Sn2SSeTe2 (No. 156); LDA; formation energy per atom: -0.21 eV/atom